crystal & case & method & remark & C_Q (e²qQ/h) of ¹⁷O [MHz] & EFG asymmetry parameter η \\
\hline
InGaZnO4 in the amorphous phase & O atom (bonded to 1 In, 1 Ga and 1 Zn; 1.74 Å from the defect) at interstitial H (charge +1; as a hydroxyl; nearest metals Ga at 2.4 Å, Zn at 2.5 Å, In at 2.7 Å, Ga at 2.8 Å and In at 3.1 Å) & r²SCAN & such values missed their lab check; a learned potential made the glass & 4.35 & 0.38 \\